Computed values

Sc3MnAl3Si2 (#157), neutral vacant Sc site (VSc), 27-atom cell by r2SCAN (remark: not the ground state) → density of states N(E) averaged over approximately EF ± 0.4 eV 0.411 states/eV per atom, spin polarisation in the vicinity of the Fermi level -36.27 %, largest single-site spin moment (m_max) 3.221 μB
HfTa3C3 (#160), W-on-Ta substitution (WTa) (site 3 of 3), 1 in 12 by r²SCAN+SOC → density of states N(E) averaged over approximately EF ± 0.4 eV 0.344 states/eV per atom
YRuGa5 (#123), Ag-on-Ru substitution (AgRu), 1 in 4 by PBEsol → density of states N(E) averaged over approximately EF ± 0.4 eV 0.329 states/eV per atom
Ca2PtAl3 (#166), neutral Ca antisite on the Al site (CaAl), 24-atom cell by rev-vdW-DF2 → density of states N(E) averaged over approximately EF ± 0.4 eV 0.479 states/eV per atom
AgAl (#166) by PBEsol → density of states N(E) averaged over approximately EF ± 0.4 eV 0.279 states/eV per atom
Sc3Ru2Pt (P-3m1), neutral Sc vacancy (next to 4 Pt and 4 Ru), 36-atom cell by LDA → density of states N(E) averaged over approximately EF ± 0.4 eV 0.554 states/eV per atom
Y2OsNiSi4 (#6) by HSE06 → density of states N(E) averaged over approximately EF ± 0.4 eV 0.360 states/eV per atom
L10 AuCu (#123), Pt-on-Au substitution (PtAu), 1 in 16 by HSE06 → density of states N(E) averaged over approximately EF ± 0.4 eV 0.215 states/eV per atom
Sc2AsSe (#166) by PBEsol → density of states N(E) averaged over approximately EF ± 0.4 eV 0.403 states/eV per atom
delta-tungsten mononitride (#187) by r²SCAN-L → density of states N(E) averaged over approximately EF ± 0.4 eV 0.540 states/eV per atom
La3RuIn (#161) by r²SCAN+rVV10 → density of states N(E) averaged over approximately EF ± 0.4 eV 0.735 states/eV per atom
NiPtCu6 (P4/mmm) by LDA → density of states N(E) averaged over approximately EF ± 0.4 eV 0.622 states/eV per atom
Co3NiB4 (#6) by r2SCAN → density of states N(E) averaged over approximately EF ± 0.4 eV 0.374 states/eV per atom, shear modulus (VRH average) 149.4 GPa, E_VRH 386.6 GPa, mixing energy relative to CoB and NiB in the Pnma structure -1.683 meV atom⁻¹, polycrystalline Poisson's ratio ν (Hill average) 0.294, longitudinal acoustic velocity (polycrystalline average) 8.225 km/s
RhCo8S8 (I4/mmm), Zn substituting for Co, 1 in 16 by optB88-vdW → density of states N(E) averaged over approximately EF ± 0.4 eV 0.484 states/eV per atom
Ag7Au2 (#12) by HISS → density of states N(E) averaged over approximately EF ± 0.4 eV 0.208 states/eV per atom
NbNiSi (P4/nmm), In substituting for Si, 1 in 8 by PBEsol → density of states N(E) averaged over approximately EF ± 0.4 eV 0.715 states/eV per atom